Calculations on cubic RbBr(100)/rock-salt KI(100) with r²SCAN+rVV10 with HSE06 band edges yield a band offset VBM(film) − VBM(substrate) of -1.18 eV and a band offset CBM(film) − CBM(substrate) of -0.528 eV.
Calculations on N1 Ta3 in Fddd with r2SCAN yield a cell volume per atom of 14.7 Å3/atom.
Calculations on the (021) surface of Mg1 N1 Zr3 in Cmcm with r2SCAN yield a γ_surf of 1.69 J/m².
With r²SCAN+rVV10, we obtain for hexagonal CdSe(10-10) with a cubic RbCaF3(100) overlayer a work of interfacial separation of 0.457 J/m², a shortest nearest-neighbour distance across the interface of 2.30 Å and a dipole potential step across the interface of -1.16 eV.
With r2SCAN, we obtain for the (101) surface of MgPd11P2 in P4/mmm a γ_surf of 1.59 J/m².
Calculations on Fm-3m SrF2(111) on P-62m CaAgAs(0001), fit 2 with r²SCAN+rVV10 with HSE06 band edges yield a band offset VBM(film) − VBM(substrate) of -7.38 eV.
With r²SCAN+rVV10 with HSE06 band edges, we obtain for tetragonal Mo3B2(100)/zinc-blende AlSb(100), lattice match 2 (remark: this method failed a lab check: a barrier's change between two metals on one substrate) an n-SBH of 0.952 eV and a p-SBH of 0.602 eV.
Calculations on Te8 Zr9 in Imm2 with r2SCAN yield a net magnetization of 0.00 μ_B/atom.
Calculations on Fm-3m LiF(100) on F-43m TbNiSb(100) with r²SCAN+rVV10 yield a work of interfacial separation of 0.482 J/m², a shortest nearest-neighbour distance across the interface of 2.05 Å and a dipole potential step across the interface of -1.26 eV.
With r²SCAN+rVV10, we obtain for cubic MgS(100) with a rock-salt KF(100) overlayer a work of interfacial separation of 0.548 J/m², a shortest nearest-neighbour distance across the interface of 2.50 Å and a dipole potential step across the interface of -3.43 eV.
With r²SCAN+rVV10 with HSE06 band edges, we obtain for cubic NaCl(100)/cubic LiBr(100) a band offset VBM(film) − VBM(substrate) of -1.71 eV and a band offset CBM(film) − CBM(substrate) of -1.15 eV.
With r²SCAN+rVV10 with HSE06 band edges, we obtain for half-Heusler LiZnN(110)/cubic Sc2O3(110) a band offset VBM(film) − VBM(substrate) of 2.32 eV and a band offset CBM(film) − CBM(substrate) of -1.47 eV.
With HSE06 + SOC, we obtain for In0.6875Al0.25Ga0.0625As/GaAs0.0625Sb0.9375 on InP(001) a band offset CBM(second layer) − CBM(first layer) of 0.670 eV, a band offset VBM(first layer) − VBM(second layer) of -0.893 eV, a calculated energy gap of the first layer of 0.911 eV and a calculated energy gap of the second layer of 0.688 eV.
Calculations on C15 YNi2(100)/orthorhombic AlGaN2(010) [wurtzite (10-10)] with r²SCAN+rVV10 with HSE06 band edges (remark: this method failed a lab check: a barrier's change between two metals on one substrate) yield an n-SBH of 1.80 eV and a p-SBH of 2.59 eV.
With r²SCAN+rVV10 with HSE06 band edges, we obtain for cubic NaCl(100)/rhombohedral RbPrSe2(10-11), lattice match 2 (remark: 4f levels left out) a band offset VBM(film) − VBM(substrate) of -2.67 eV and a band offset CBM(film) − CBM(substrate) of 1.50 eV.
Calculations on HfTa3Ni3Al5 in Cm with PBEsol yield a D_calc of 9.94 g/cc, a formation energy with respect to competing phases of 34 meV atom⁻¹ and a DOS(EF) of 0.95 per eV per atom.
With r²SCAN+rVV10, we obtain for β-KBiS2(10-14) with a hexagonal PbI2(0001) [4H polytype] overlayer a work of interfacial separation of 0.223 J/m², a shortest nearest-neighbour distance across the interface of 3.50 Å and a dipole potential step across the interface of 0.0267 eV.
With r2SCAN, we obtain for HgGe2O5 in C2/c a cell volume per atom of 11.7 Å3/atom.
With r2SCAN, we obtain for the Pt3Ir/a-SiO2 interface (remark: a learned potential made the glass) an effective gate work function φm,eff of 5.15 eV, a work function of the separated electrode of 5.37 eV and an unrelaxed work of separation of 0.464 J/m².
Calculations on Rh(001) on rock salt-structured MgO(001) with r²SCAN+rVV10 (remark: this method failed a lab check: a work of adhesion's change between two substrates) yield a work of separation (WoS) of 1.11 J/m², a work of adhesion (limited to the metal's work of cohesion) of 1.11 J/m² and a wetting angle θ of 130 °.
With r2SCAN, we obtain for YGa2 in I41/amd a D_calc of 6.06 g/cc, a formation energy with respect to competing phases of 14 meV atom⁻¹, a cohesion energy of 4.03 eV/atom and a DOS(EF) of 0.43 per eV per atom.
Calculations on CsCl-type PrCd(110)/hexagonal K3Sb(10-10) with r²SCAN+rVV10 with HSE06 band edges (remark: this method failed a lab check: a barrier's change between two metals on one substrate; 4f levels left out) yield an n-SBH of -0.192 eV and a p-SBH of 1.06 eV.
Calculations on cubic TiIr3(110)/tetragonal SnO2(110) with r²SCAN+rVV10 with HSE06 band edges (remark: this method failed a lab check: a barrier's change between two metals on one substrate) yield an n-SBH of -0.193 eV and a p-SBH of 3.05 eV.
With HSE06 + SOC, we obtain for In0.6875Ga0.3125As0.5625P0.4375/InP on InP(001) a band offset CBM(second layer) − CBM(first layer) of 0.201 eV, a band offset VBM(first layer) − VBM(second layer) of 0.298 eV, a calculated energy gap of the first layer of 0.884 eV and a calculated energy gap of the second layer of 1.38 eV.
With r²SCAN+rVV10 with HSE06 band edges, we obtain for a Mg(0001) contact to ML WSSe (Se side down) (remark: this method failed a lab check: a barrier's change between two contacts, against spectra) an n-SBH of 0.642 eV and a p-SBH of 1.29 eV.
With r²SCAN+rVV10 with HSE06 band edges, we obtain for hexagonal TaSi2(0001)/cubic ScF3(100), lattice match 2 (remark: this method failed a lab check: a barrier's change between two metals on one substrate) an n-SBH of 1.41 eV and a p-SBH of 7.38 eV.
Calculations on zinc-blende ZnTe(110)/orthorhombic SrGd2O4(001) with r²SCAN+rVV10 with HSE06 band edges (remark: 4f levels left out) yield a band offset VBM(film) − VBM(substrate) of 1.82 eV and a band offset CBM(film) − CBM(substrate) of -1.24 eV.
Calculations on hexagonal MoSe2(0001) with a trigonal GaAsO4(0001) overlayer with r²SCAN+rVV10 yield a work of interfacial separation of 0.311 J/m², a shortest nearest-neighbour distance across the interface of 2.85 Å and a dipole potential step across the interface of 0.649 eV.
With r²SCAN+rVV10, we obtain for rhombohedral Sr3P2O8(0001) with a hexagonal Ru(0001) overlayer (remark: this method failed a lab check: work of separation) a work of interfacial separation of 0.634 J/m².
With r²SCAN with HSE06 band edges, we obtain for Ir on InAs(110) (remark: this method failed a lab check: a barrier's change between two contacts on one III–V crystal; this method failed a lab check: a barrier's change between two nitrides or other such compounds on Si or Ge) an n-SBH of -0.568 eV and a p-SBH of 0.818 eV.
With r²SCAN+rVV10, we obtain for cubic Si(110) with a rhombohedral Ni3C(10-14) overlayer (remark: this method failed a lab check: work of separation) a work of interfacial separation of 4.31 J/m².
Calculations on B2 Re1 Ta1 W2 in Fmm2 with r2SCAN yield a cell volume per atom of 12.4 Å3/atom.